DFT results

Task: estimate the rVV10 result for C₁₄H₁₂F₁₂I₂N₂ (space group P1̄) (pressurized to 2 GPa).
Answer: lowest optical phonon at the zone centre (negative if imaginary) 43.49 cm⁻¹

Task: estimate the hybrid DFT (HSE06) result for ordered CuIn₀.₅Ga₀.₅S₂ (space group I4̄2m) (pressurized to 6 GPa).
Answer: electron effective mass 0.19 m_e

Task: estimate the DFT (LDA) result for Nb₂Sn₃Te₁₀ (space group P3̄m1).
Answer: density of states within about 0.4 eV of the Fermi level 0.625 states/eV per atom

Q: What does DFT (PBEsol) give for As₂O₂Se (space group I4/mmm)?
A: The formation energy is -0.6 eV/atom.

Task: estimate the DFT (r2SCAN) result for Sn2BiSbTe5 (space group P1).
Answer: formation energy -0.2 eV/atom

Task: estimate the hybrid DFT (HSE06) result for CsBrF₆ (space group R3̄m) ([0001] axis strained uniaxially by -3%) (remark: doubtful).
Answer: hole mass (harmonic mean over directions) 6.710 m_e

Q: What does DFT (r2SCAN) give for ordered HfZr₀.₂₅Ti₀.₇₅O (space group Cm) (-0.8% (010) biaxial strain)?
A: The longest distance from O to its first shell of neighbours is 2.304 Å and the strain normal to the (010) plane is 0.517 %.

Task: estimate the DFT (PBEsol) result for PtCo₃Al₄ (space group Im3̄m) (remark: without LO-TO splitting).
Answer: highest zone-center phonon 398 cm-1

Q: What does DFT (PBEsol) give for ordered Hf₀.₅Zr₀.₅V₃Ge₂ (space group Amm2)?
A: The volume is 15 Å³/atom.

Q: What does DFT (r2SCAN) give for TiCo₂Al (space group Fm3̄m) (in the unit cell of TiPt₂Al) (remark: doubtful)?
A: The mean distance to the nearest neighbour is 2.703 Å and the mean distance from the Co site to its 8 nearest neighbours is 2.703 Å.

Task: estimate the DFT (PBEsol) result for WMo₆ (space group C2/m).
Answer: volume 15 Å³/atom

Task: estimate the PET-OMat-S (machine-learned potential) result for KNaPH (space group P3m1).
Answer: shear modulus (Hill average) 7.62 GPa, Young's modulus (Hill average) 19.70 GPa, elastic constant C11 39.55 GPa, elastic constant C12 17.44 GPa, elastic constant C13 4.65 GPa and elastic constant C33 21.65 GPa

Q: What does HSE06+D3 give for β-KrF₂ (space group P4₂/mnm) (pressurized to 4 GPa)?
A: The lowest optical phonon at the zone centre (negative if imaginary) is 45.83 cm⁻¹.

Task: estimate the DFT (r2SCAN) result for Li₈TeSe₃O₁₆ (space group P2).
Answer: onset of strong absorption (10 per μm) 3.521 eV, reflectance at 589 nm 10.68 %, refractive index at 589 nm 1.971, extinction coefficient at 589 nm 0.000, refractive index at 193 nm 1.899 and extinction coefficient at 193 nm 0.232

Q: What does PBEsol+U+SOC give for BaEu₄Y₄ (space group I4/mmm)?
A: The magnetic moment is 3.4 μB/atom.

Task: estimate the DFT (LDA) result for Sc2Si4O11 (space group P-1) (+1.6% uniaxial strain along [100], other dimensions held).
Answer: electron effective mass 1.82 m_e

Q: What does DFT (r2SCAN) give for NaHS (space group P2₁/m)?
A: The formation energy is -0.8 eV/atom.
Experiment gives NaHS (R-3m) a formation enthalpy of -238.9 kJ/mol (298.15 K).

Task: estimate the hybrid DFT (HSE06) result for MnZn₂WO₆ (space group P1) (two-up, one-down spin sequence).
Answer: largest spin moment on one atom 4.508 μB and energy relative to the parallel start -7.381 meV per Mn atom

Q: What does hybrid DFT (HSE06) give for MnMo₅ (space group Cmmm) (remark: not the ground state)?
A: The volume is 15 Å³/atom.

Q: What does DFT (LDA) give for LaCrC₂ (space group Amm2) (pressurized to 8 GPa)?
A: The orbital moment of the most magnetic element is -0.003 μB.

Task: estimate the hybrid DFT (HSE06) result for Ti₄TaC₅ (space group I4/m) (pressurized to 10 GPa).
Answer: density of states within about 0.2 eV of the Fermi level 0.150 states/eV per atom

Q: What does hybrid DFT (HSE06) give for Ca₂HfO₄ (space group I4/mmm) (pressurized to 15 GPa)?
A: The elastic constant C33 is 365.2 GPa, the elastic constant C44 is 69.51 GPa, the Poisson's ratio (Hill average) is 0.300, the longitudinal speed of sound in a polycrystal is 7.447 km/s, the transverse speed of sound in a polycrystal is 3.982 km/s and the elastic Debye temperature is 564.8 K.

Task: estimate the DD-RSH-CAM result for Cs2NiTeO6 (space group P-3m1).
Answer: calculated band gap 5.1 eV

Q: What does DFT (r2SCAN) give for TiCoRhSi (space group Cmmm) (-1% (001) biaxial strain)?
A: The lattice constant a is 5.435 Å, the lattice constant b is 6.630 Å, the lattice constant c is 11.04 Å, the density is 7.938 g/cm³, the mean distance to the nearest neighbour is 2.535 Å and the shortest distance from Ti to its first shell of neighbours is 2.499 Å.